Calculated properties

Crystal; Symmetry; Functional; Result
LaCoBN; P4/nmm; DFT-r2SCAN; phonon-limited resistivity at 300 K 32.3 μΩ cm
RbSCN; Pbcm; DFT-HSE06; calculated least direct gap 5.35 eV